Simulation summary

With PBEsol, we obtain for FeSn4 [P4/mcc, no. 124] (+1.5% biaxial strain in the (001) plane) a length of lattice vector a of 6.204 Å, a lattice parameter c of 5.802 Å, a ρ_calc of 7.892 g/cm^3, a mean nearest-neighbor separation of 2.674 Å, a shortest bond length from Sn to its first coordination sphere of 2.674 Å and a distance from Sn to its farthest first-shell neighbor of 2.674 Å.

Calculations on Sc3Ga2Al3P8 [Cmm2, no. 35] (-1.6% biaxial strain in the (001) plane) with r2SCAN yield a length of lattice vector a of 7.787 Å, a cell length b of 7.790 Å, a lattice parameter c of 11.68 Å, a ρ_calc of 2.826 g/cm^3, a mean nearest-neighbor separation of 2.402 Å and a shortest bond length from Al to its first coordination sphere of 2.361 Å.